Computed values

With PET-OMat-S (machine-learned potential), we obtain for WMoSi₂C₄ (P3m1, #156) (+2% uniaxial strain along [0001]) a cell volume per atom of 11.7 A^3/atom.
Calculations on Li₂SrGeSe₂S₂ (Fmm2, #42) with r2SCAN+SOC yield a cell volume per atom of 22.6 A^3/atom.